DFT results

Task: estimate the the learned potential PET-MAD, at its own relaxed structure and not DFT's result for PdTa2Se4 [P-3m1].
Answer: volume V from ML-potential-only geometry optimization 20.62 A^3/atom, formation energy after relaxation with a machine-learned potential only -0.732 eV per atom and MLIP E_hull (MLIP-relaxed structure) 105 meV per atom

Q: What does the learned potential PET-MAD, at its own relaxed structure and not DFT's give for NaGaAs [P-6m2]?
A: The volume V from ML-potential-only geometry optimization is 21.91 A^3/atom, the formation energy after relaxation with a machine-learned potential only is -0.425 eV per atom and the MLIP E_hull (MLIP-relaxed structure) is 61 meV per atom.

Task: estimate the a learned potential, which relaxed it where DFT didn't result for MgGa₂ [Fd-3m].
Answer: volume V from ML-potential-only geometry optimization 18.96 A^3/atom, formation energy after relaxation with a machine-learned potential only -0.049 eV per atom and MLIP E_hull (MLIP-relaxed structure) 77 meV per atom

Q: What does a learned potential, which relaxed it where DFT didn't give for KTiSe [P4/nmm]?
A: The volume V from ML-potential-only geometry optimization is 28.81 A^3/atom, the formation energy after relaxation with a machine-learned potential only is -0.891 eV per atom and the MLIP E_hull (MLIP-relaxed structure) is 200 meV per atom.

Task: estimate the a learned potential, which relaxed it where DFT didn't result for Sc₂ReB₂ [P4/mbm].
Answer: volume V from ML-potential-only geometry optimization 12.89 A^3/atom, formation energy after relaxation with a machine-learned potential only -0.413 eV per atom and MLIP E_hull (MLIP-relaxed structure) 219 meV per atom

Q: What does a learned potential, which relaxed it where DFT didn't give for CaNiAl [Cmcm]?
A: The volume V from ML-potential-only geometry optimization is 19.01 A^3/atom, the formation energy after relaxation with a machine-learned potential only is -0.365 eV per atom and the MLIP E_hull (MLIP-relaxed structure) is 83 meV per atom.

Task: estimate the the learned potential PET-MAD, at its own relaxed structure and not DFT's result for K₂Ba₂Bi₄I₃ [I4/mmm].
Answer: volume V from ML-potential-only geometry optimization 40.06 A^3/atom, formation energy after relaxation with a machine-learned potential only -1.186 eV per atom and MLIP E_hull (MLIP-relaxed structure) 66 meV per atom

Task: estimate the a learned potential, which relaxed it where DFT didn't result for CuWO₃ [R-3c].
Answer: volume V from ML-potential-only geometry optimization 10.59 A^3/atom, formation energy after relaxation with a machine-learned potential only -1.583 eV per atom and MLIP E_hull (MLIP-relaxed structure) 188 meV per atom

Task: estimate the a learned potential, which relaxed it where DFT didn't result for Ca₂NiCu [P6₃/mmc].
Answer: volume V from ML-potential-only geometry optimization 25.60 A^3/atom, formation energy after relaxation with a machine-learned potential only -0.055 eV per atom and MLIP E_hull (MLIP-relaxed structure) 47 meV per atom

Q: What does a learned potential, which relaxed it where DFT didn't give for LuY5Rh4 [P4/mmm]?
A: The volume V from ML-potential-only geometry optimization is 22.02 A^3/atom, the formation energy after relaxation with a machine-learned potential only is -0.679 eV per atom and the MLIP E_hull (MLIP-relaxed structure) is 103 meV per atom.

Task: estimate the a learned potential, which relaxed it where DFT didn't result for ZrPd5H3 [P4/mmm].
Answer: volume V from ML-potential-only geometry optimization 11.02 A^3/atom, formation energy after relaxation with a machine-learned potential only -0.353 eV per atom and MLIP E_hull (MLIP-relaxed structure) 95 meV per atom

Task: estimate the a learned potential, which relaxed it where DFT didn't result for KRh₃Bi₄ [R-3m].
Answer: volume V from ML-potential-only geometry optimization 28.87 A^3/atom, formation energy after relaxation with a machine-learned potential only -0.132 eV per atom and MLIP E_hull (MLIP-relaxed structure) 98 meV per atom

Task: estimate the a learned potential, which relaxed it where DFT didn't result for LaRhO₂ [P4/mmm].
Answer: volume V from ML-potential-only geometry optimization 13.65 A^3/atom, formation energy after relaxation with a machine-learned potential only -2.239 eV per atom and MLIP E_hull (MLIP-relaxed structure) 334 meV per atom

Task: estimate the a learned potential, which relaxed it where DFT didn't result for ScRhPdPb [F-43m].
Answer: volume V from ML-potential-only geometry optimization 17.23 A^3/atom, formation energy after relaxation with a machine-learned potential only -0.682 eV per atom and MLIP E_hull (MLIP-relaxed structure) 31 meV per atom

Task: estimate the a learned potential, which relaxed it where DFT didn't result for CsRh₂Cd₄I₂ [P4/mmm].
Answer: volume V from ML-potential-only geometry optimization 27.48 A^3/atom, formation energy after relaxation with a machine-learned potential only -0.504 eV per atom and MLIP E_hull (MLIP-relaxed structure) 135 meV per atom

Task: estimate the a learned potential, which relaxed it where DFT didn't result for Lu₄TaAgHg₂ [I4/mmm].
Answer: volume V from ML-potential-only geometry optimization 22.64 A^3/atom, formation energy after relaxation with a machine-learned potential only -0.189 eV per atom and MLIP E_hull (MLIP-relaxed structure) 221 meV per atom